Simulation summary

## Ru(0001)-(1×1)-H with H in all fcc hollows, surface Ru atom (bonded to H and 9 Ru, and to C of the adsorbate; level with the adsorbate-free surface's top heavy atom) beside reacted 3-hexyne (turned into C6H11 (with H from the slab, on H and Ru)), coverage 0.99 per nm²
r2SCAN on r2SCAN+rVV10 geometries results
remark: other products may be lower
ground-state q_Bader(Ru): 0.18 e
q_Bader(Ru) with the core hole (hole charge included): -0.15 e